{"formula": "Nb6VPd", "sg": "I4/mmm", "case": "W substituting for V, 1 in 4", "xc": "r²SCAN+SOC", "substitution energy [eV]": -0.08}
{"formula": "ordered Ga0.6Al0.4As", "sg": "I-4m2, No. 119", "case": "Ge_Ga center (site 2 of 2), site fraction 1/9", "xc": "PET-MAD-S 1.6 (machine-learned potential)", "substitution energy [eV]": 0.99}